Calculated properties

yttrium bismuth thorium selenide (Y3BiThSe5) [Cmmm]
functional: HSE
theoretical E_g: 0.25 eV

nickel manganese iodide (NiMnI2) [R3m]
functional: r²SCAN
cell volume per atom: 29.4 Å³ per atom

CuHgSi3As5 [P1]
functional: r²SCAN
formation energy per atom: -0.07 eV/atom

calcium lutetium hafnium oxide (CaLu2HfO6) [P-1]
functional: r²SCAN
D_calc: 8.85 g/cm^3
decomposition energy (negative if stable): 109 meV per atom
cohesive energy: 7.06 eV/atom